DFT results

According to PBEsol on HSE06 geometries, Be on Ga's site next to a vacancy of As in zinc-blende GaAs (F-43m) (charge -1, spin 1/2, about Cs symmetry, nucleus: As with 4 Ga at 2.44 to 2.52 Å, 5.95 Å from the atom with the most spin, mean of 2 alike) (remark: this charge is never the stable one; the isotropic part lacks core polarization; in a test radical the isotropic part was over 25% off the all-electron value) has an isotropic ⁷⁵As hyperfine coupling a of 122 MHz and an axial ⁷⁵As hyperfine coupling b (A∥ = a + 2b) of 6.41 MHz.